DFT results

LiNbO3-type magnesium metatitanate by hybrid DFT (HSE06) → calculated maximum gap around the Fermi energy 5.039 eV, calculated energy separation between the highest filled and lowest empty states 5.039 eV [measured: MgTiO3 (geikielite, R-3): band gap = 3.7 eV]